As measured, BP (F-43m) has an electron mass of 0.67 m_e (zincblende, 300 K). With GGA-PBEsol, we obtain for cubic boron phosphide a conduction-band effective mass of 0.31 m_0.